Calculated properties

compound, space group, system, method, remark, result
Mg4RhPd2Au, "R-3m, rhombohedral", -, rev-vdW-DF2, -, N(E) within ~0.2 eV of EF 0.422 states/eV per atom
Ca4Mg(110), "I4/m, tetragonal", film thickness 6.8 Å, HISS, -, N(E) within ~0.2 eV of EF 0.935 states/eV per atom
Sr2PdAl(11-20), "R3m, rhombohedral", film thickness 8.7 Å, SG4, doubtful, N(E) within ~0.2 eV of EF 0.946 states/eV per atom
IrPt(100), "P4/nmm, tetragonal", film thickness 6.8 Å, vdW-DF3-opt2, -, N(E) within ~0.2 eV of EF 1.518 states/eV per atom
SrPdAl3, -, "(100) film, about 13 Å thick, with Sn for the outermost Al", r2SCAN meta-GGA, -, N(E) within ~0.2 eV of EF 0.438 states/eV per atom
HfCoGe, Pnma, "(001) surface, 3.6 Å film", vdW-DF-C09, -, N(E) within ~0.2 eV of EF 0.772 states/eV per atom
VMn2Al5, "I4/mmm, tetragonal", -, BEEF-vdW, -, N(E) within ~0.2 eV of EF 0.433 states/eV per atom; spin polarization near the Fermi level -40.46 %; maximum site-projected spin moment 2.175 μ_B
NbMnIrAl, F-43m, "(110) surface, 8.6 Å film", r2SCAN meta-GGA, -, N(E) within ~0.2 eV of EF 0.437 states/eV per atom; spin polarization near the Fermi level 16.61 %; maximum site-projected spin moment 3.995 μ_B
Zr3VIn2C2, P3m1, "(11-20) surface, 6.5 Å film", r²SCAN+D3(BJ)-ATM, -, N(E) within ~0.2 eV of EF 0.640 states/eV per atom
Ti3CN2(100), "P4/nmm, tetragonal", film thickness 4.5 Å, DFT (PBEsol), -, N(E) within ~0.2 eV of EF 0.434 states/eV per atom
Mg4Pt2Ga3, "C2/m, monoclinic", -, r2SCAN meta-GGA, -, N(E) within ~0.2 eV of EF 0.238 states/eV per atom
Ba2Al(010), "C2/m, monoclinic", film thickness 4.5 Å, DFT (PBEsol), -, N(E) within ~0.2 eV of EF 1.886 states/eV per atom